Computed values

| Crystal | Symmetry | System | Theory | Volume per atom [Å^3/atom] |
|---|---|---|---|---|
| AlAu2Mg2 | No. 12 | - | OFR2 | 18.4 |
| ZnHgCd2Te2SeS | No. 25 | - | GGA-PBEsol | 28.6 |
| InPtMg | No. 216 | - | HSE06 hybrid DFT | 21.2 |
| PtSnHfSe6 | No. 146 | at 1.5 GPa | r2SCAN+D3(BJ) | 23.7 |